DFT results

## H-covered diamond(111), neutral As atom on C's site, 0.88 nm² cell
HSE06-D3(BJ)//r2SCAN+rVV10 results
remark: r2SCAN+rVV10 missed its lab check; a carrier lies partly on the slab's underside; includes a rearrangement of the surface; its electronic state is in doubt; other bonds change too
energy change on moving the substituent from the eighth atomic layer to the outermost layer (negative if favourable): -3.57 eV